Calculated properties

TlAuP$_{2}$ (R3m) was studied in MACE-MPA-0 (machine-learned potential), where its shear modulus (Hill average) equals 10.37 GPa, its Young's modulus (Hill average) equals 29.26 GPa, its elastic constant C11 equals 81.99 GPa, its elastic constant C12 equals 51.62 GPa, its elastic constant C13 equals 39.30 GPa and its elastic constant C33 equals 73.85 GPa.